[LDA] Ir₃Rh (C2/m), (010) slab, 8.1 Å film (remark: doubtful: it includes the strain energy of another functional's geometry): surface energy per unit area = 3.86 J m-2
[r²SCAN] ordered LaMg₀.₂₅Zn₀.₇₅ (Im3̄m): electronic density of states near the Fermi level (within about 0.4 eV) = 0.939 states/eV per atom, VRH shear modulus G = 24.79 GPa, VRH-averaged elastic modulus E = 62.64 GPa, Γ-point frequency of the computational cell's topmost phonon branch = 226.2 cm-1, E_mix (ref. LaZn and LaMg, both Pm3̄m) = 25.26 meV atom⁻¹, Poisson's ratio ν_H in the Hill approximation = 0.263